Calculated properties

When the Σ7 (321) symmetric tilt boundary about [-111] in CsCl-type RuAl with manganese in place of aluminum (solute coverage of 1.0 nm⁻²) is calculated with LDA (remark: the solute's site lies off the boundary plane), the μ(Mn solute) is 2.43 Bohr magnetons.